Calculated properties

* [Ru(C2H8N2)2(H2O)2]²⁺ dissolved in water, octahedral, singlet, ligand bound by 4 amine N; ligand, in any protonation state: ethylenediamine: B3LYP-D4/C-PCM with no outer waters harmonic wavenumber of the highest-frequency mode 3822 1/cm